Simulation summary

At the HSE06+D3 level, BiO₃Y (space group Pnma, #62) shows a formation energy of -2.42 eV/atom. At the HSE06+D3 level, SnGeO3 (space group R-3) shows a formation energy of -1.60 eV/atom. At the HSE06 level, LaN₄NaZr₂ (space group R3̄m, #166) shows a formation energy of -1.37 eV/atom. According to LDA, TiMo4N3 (space group Cccm) has a formation energy of -0.91 eV/atom. As measured, Cl2Zr (phase not stated) has a formation enthalpy of -120 kcal/mol, or -1.73 eV/atom (single crystal, 298.15 K). At the optB86b-vdW level, Cl₂Zr (space group P6₃/mmc, #194) shows a formation energy of -1.92 eV/atom. According to PBE0, Ac₈BaGa₈O₄₈Sr₇Ti₈ (space group F4̄3m, #216) has a formation energy of -3.06 eV/atom. At the r2SCAN level, CTa₄V₂ (space group Fd3̄m, #227) shows a formation energy of -0.30 eV/atom. According to r2SCAN, K₃N₃W (space group Cmcm, #63) has a formation energy of -0.59 eV/atom.